gaseous SBr⁺, triplet, cation of: sulfur monobromide / ωB97X-D3(BJ) / zero point energy (ZPE): 0.036 eV / vibrational constant ω_e: 585 1/cm
gaseous Cu(CO)⁻, singlet, in loosely held pieces, anion of: carbonylcopper / ωB97X-D3(BJ) (remark: a ground state's spin is unsure) / zero point energy (ZPE): 0.145 eV